Crystal, Case, Theory, Remark, ⁷¹Ga C_Q [MHz]
amorphous InGaZnO4 of low density (5.24 g/cm³), "Ga atom (bonded to 4 O at 1.80 to 1.90 Å), defect-free, quenched sample 1", HSE06 on r2SCAN geometries, "such values missed their lab check; a learned potential made the glass; the sign means little, as η is near 1", -20.4